Computed values

crystal	method	remark	result
amorphous Sb60Te40	r2SCAN with HSE06's shift	a learned potential made the glass; this method failed a lab check: Tauc gap, between like materials	calculated Tauc gap 0.448 eV
amorphous In0.8Hf0.2O1.6	r2SCAN+rVV10	a learned potential made the glass	harmonic heat capacity (500 K) 0.385 J/(g K); harmonic heat capacity (600 K) 0.396 J/(g K)